DFT results

gas-phase reaction Ag(C5Me5) → Ag + C5Me5 by a collision-limit estimate on ωB97M-V//PBE0-D3(BJ) (remark: not checked against measurements) → upper bound on log10(k∞/s⁻¹) at 200 °C 4.1, upper bound on log10(k∞/s⁻¹) at 300 °C 6.2, upper bound on log10(k∞/s⁻¹) at 400 °C 7.6
AlN, W_Al, charge +2, spin 1/2, about Cs symmetry, nucleus: N with 1 W at 1.94 Å and 3 Al at 1.94 to 1.95 Å, 1.94 Å from the atom with the most spin by PBEsol on HSE06 geometries → isotropic part of the nitrogen-14 hyperfine tensor -1.53 MHz, dipolar hyperfine coupling T of ¹⁴N (A∥ = A_iso + 2T) 3.42 MHz, e²Qq/h (¹⁴N) -0.75 MHz, net unpaired spin inside the atomic Voronoi polyhedron 0.073 electrons
Si0.5Ge0.5(100), with OH on each dimer's Si and H on its Ge, on alternate sides of the row, band of the bend of GeH bonded to three Si (2 modes per cell) at the reacting site after the step O-H* + HfCl4 → O-HfCl3* + HCl, 1.2 nm² surface cell by r2SCAN+rVV10 (remark: one random arrangement of the alloy; the product may have lower forms) → lower end of the band's harmonic frequency range 553 cm^-1, ω_harm (highest mode of the band) 564 cm^-1
cubic ZnS, O_i by r2SCAN with HSE06 band edges (remark: a lower state may be missing; the host's gap may be too narrow) → charge-state transition level (+/0) referenced to the VBM 0.50 eV, charge-state transition level (+/0) under the CBM 2.88 eV, charge-state transition level (0/2-) referenced to the VBM 2.23 eV, charge-state transition level (0/2-) under the CBM 1.14 eV
hydroxylated monoclinic HfO2(-111), with 2.3 terminal OH and 2.3 bridging OH per nm², N atom (bonded to 2 C and Ta; one of 5 alike) of intact adsorbed Ta(NMe2)5, coverage 0.76 per nm² by HSE06 ΔSCF on r2SCAN+rVV10 geometries (remark: not checked against measurements; at best metastable, as a reacted form is lower) → core-level N 1s binding-energy shift relative to N bonded to 2 C and Ta in gaseous Ta(NMe2)5, a mean over 5 such atoms -0.77 eV
the reaction Ir(EtCp)(chd)* + H* → Ir(chd)* + EtCpH* on Ir(211) precovered with 5.5 H per nm², 1.82 nm² cell, EtCpH: 1-ethylcyclopentadiene, chd: 1,3-cyclohexadiene by harmonic transition-state theory on RPBE//rev-vdW-DF2 (remark: an adsorbate's ring lies on the surface, and has nearly left its metal; may be too fast, as any rise to the separated fragments isn't counted) → log10 of the forward rate constant in site⁻¹ s⁻¹ at 200 °C and unit coverages 3.0, log10 of the forward rate constant in site⁻¹ s⁻¹ at 300 °C and unit coverages 5.0, log10 of the forward rate constant in site⁻¹ s⁻¹ at 400 °C and unit coverages 6.4
ZrHfO4 [No. 65], Cd_Hf, atoms exchanged with reservoirs of the pure elements by rev-vdW-DF2 with HSE06 band edges (remark: not checked against measurements) → formation energy (EF = Eg/2) 7.48 eV, thermodynamically stable charge state at EF = E_VBM + Eg/2 -2 e
cluster of 5 Zn atoms on the bare InP(110) surface, most stable configuration found, no reaction with the surface by rev-vdW-DF2 (remark: the same calculation in r2SCAN+rVV10 missed its lab check; the intact adatom is only metastable; the flat form isn't level) → cluster binding energy per atom vs. separated adatoms on the surface (positive = bound) -0.02 eV, dissociation energy for loss of one atom as an isolated adatom -0.05 eV
NaCl-type GaN with magnesium substituting for 18.8% of the cations and charge-balancing vacancies at 6.25% of the nitrogen positions, stress-free, Ga39Mg9N45 SQS supercell, one configuration by HSE06 on r2SCAN+rVV10 geometries (remark: not checked against measurements) → ΔE_VBM with respect to the wurtzite phase (aligned at anion sites) 0.32 eV, shift of the conduction band minimum from its wurtzite-phase value, referenced to the anions 0.91 eV
4H-SiC (P63mc) with S on 6.25% of the Si sites (3.0×10²¹ cm⁻³), periodic array of neutral dopants, site beside 4 C (quasi-cubic), at the undoped r2SCAN lattice, site symmetry m, no spin-orbit coupling by HSE06 on r2SCAN geometries (remark: not checked against measurements) → computed host Eg without dopants 3.137 eV
tetragonal (P42/nmc) Hf0.5Zr0.5O2 with Al on 3.12% of the cation sites and P on 3.12% of the cation sites, stress-free, one quasi-random Hf15Zr15AlPO64 cell by r2SCAN+rVV10 (remark: the tetragonal cell is distorted, and is tetragonal only on average; the cell is held, and may deform if free) → average Z*_Born(Al) 3.30 e, average Z*_Born(Hf) 5.27 e, average Z*_Born(Zr) 5.36 e, average Z*_Born(P) 4.17 e, average Z*_Born(O) -2.61 e
Ru_5 supported on β-Si3N4 (10-10) with 4.5 NH2 per nm² and 4.5 NH per nm², without surface reaction by GGA-PBEsol (remark: the same calculation in r2SCAN+rVV10 missed its lab check; may include a change of the surface itself; an atom lies within the surface; rests on an intact structure that is metastable against reacting with the surface; the flat form isn't level) → ΔE(upright or heaped − flat-lying) -1.55 eV
BN [F-43m], vacancy of B next to interstitial H, charge 0, spin 1, about C3v symmetry by PBEsol on HSE06 geometries (remark: such values missed their lab check; not corrected for spin contamination) → DSS 3047 MHz, absolute value of the rhombic ZFS parameter E (spin-spin part) 0.00 MHz
OsAl [Pm-3m], Ni migration by the vacancy mechanism, on Os's site, paired with a vacancy of Os by r²SCAN → QTAIM charge of Ni in the ground-state configuration -1.01 e, m_Ni, lowest-energy state 0 μ_B, ΔV_rel (ground state) -4.1 Å3, shortest Ni–Al interatomic distance in the most stable configuration 2.56 Å, shortest Ni–Os interatomic distance in the most stable configuration 2.96 Å
complex formation equilibrium [Y(H2O)8]³⁺ + C2H6O7P2²⁻ ⇄ [Y(C2H6O7P2)(H2O)6]⁺ + 2 H2O in aqueous medium, ligand, in any protonation state: 1-hydroxyethane-1,1-diphosphonate by r2SCAN-D4/SMD//B3LYP-D4 with 12 explicit outer waters (remark: the same calculation in ωB97M-V/SMD missed its lab check; the method's mean absolute error on like measurements is 2.9 log units) → common logarithm of the equilibrium binding constant at 25 °C 9.3
rearranged bare monoclinic ZrO2(001) after adsorption of 11.2 HBr/nm², 1.07 nm² supercell by r2SCAN+rVV10 (remark: a rebuilt layer, which a real surface needn't reach; from a provisional projection) → ICOHP(H-O), mean for added H bonded to 1 O -9.02 eV, average covalent bond order ICOBI between H and O for newly added H bonded to 1 O 0.72
amorphous SiO2 with 4.1 Si-CH3 per nm², band of the antisymmetric Si-C stretch of CH3 bonded to Si (mixed with the rock of CH3 bonded to Si; motion of the slab's own bonds; one mode per cell), 1.5 nm² surface cell by GGA-PBEsol (remark: such values missed their lab check in r2SCAN+rVV10; one small patch, and a learned potential made the glass) → harmonic wavenumber 788 cm^-1
RhCl3 adsorbed on Si-terminated MnP-structured RhSi(011) (b < a < c) precovered with 15.2 H nm⁻², supercell area of 1.58 nm² by rev-vdW-DF2 (remark: this method missed its lab check on clean surfaces; an adsorbed state may be short-lived; it may split as it lands) → shift in adsorption energy vs. the clean surface (positive if weaker) 1.17 eV
GaN in the NaCl (B1) structure containing 4.17% lithium and 8.33% titanium on the metal sites, stress-free, Ga42Ti4Li2N48 SQS supercell, one configuration by DFT-LDA (remark: not checked against measurements) → lattice constant a 4.188 Å
Al3InP4 [No. 215], Cr_i, ordered alloy by HSE (remark: a lower state may be missing; a less sure level; may be too deep; less sure for a partly filled d or f shell; the host's gap may be too narrow; this method missed its lab check) → charge-state transition level (+/0) referenced to the VBM 2.34 eV, charge-state transition level (+/0) under the CBM 0.06 eV
bare ruthenium (0001) substrate, band of the C-C stretch of CH bonded to two C and Ru (mixed with the bend of CH bonded to two C and Ru; the highest in wavenumber of 4 such; 4 modes per cell) at the reacting site after the step RuCp2 → C10H9Ru* + H* (RuCp2 dissociates at a C-H bond of a ring), 1.0 nm² surface cell by GGA-PBEsol (remark: not checked against measurements; the product may have lower forms) → IR intensity per cell with the field normal to the surface 0.1 km/mol
Si-N bond scission by aqueous H3PO4 in Si(NH2)2(OH)-NHSiH3 (a model cluster for Si3N4), associative attack at 1 molar etchant, with 2 more water molecules included explicitly by ωB97M-V/SMD//B3LYP-D4 (remark: this method missed its lab check) → relative free energy ΔG of the adduct INT3 at 25 °C with the separated reactants as reference -57.8 kJ/mol, ΔG(isolated reactants → Si–N cleavage TS4) at 25 °C -34.0 kJ/mol, Gibbs free energy of the product complex relative to the separated reactants at 25 °C -48.8 kJ/mol
a shorted capacitor of polar (Pca21) Hf0.5Zr0.5O2 (001) between C-ended TiC(111) electrodes, 8 cation planes thick, ordered alloy, rock-salt TiC strained to fit the film, single domain, polarization counted from cubic fluorite by PBEsol on r2SCAN+rVV10 geometries (remark: not checked against measurements; an electrode reconstructed; an interface reacted) → electric field across the film thickness (negative when opposing the polarisation) 2.7 MV/cm
a-InGaZnO (In:Ga:Zn = 5:1:3), In atom (bonded to 6 O; 2.63 Å from the defect) at interstitial H (charge +1; as a hydroxyl; nearest metals In at 2.6 Å, In at 2.6 Å, In at 2.7 Å, In at 2.7 Å and In at 2.8 Å) by HSE06 on r2SCAN geometries (remark: such values missed their lab check, which had only other elements; a learned potential made the glass) → ¹¹⁵In NMR quadrupolar coupling parameter C_Q -190 MHz